Computed values

## initially clean w-ZnO(10-10) after exchanging 4.5 O per nm² for 2 F each, simulation cell with a 1.34 nm² cross-section parallel to the surface
r2SCAN+rVV10 results
remark: from a provisional projection
ICOHP(F-Zn), mean for added F bonded to 3 Zn: -1.20 eV
ICOBI-derived mean bond order of F–Zn bonds formed by added F having 3 Zn in the first coordination shell: 0.13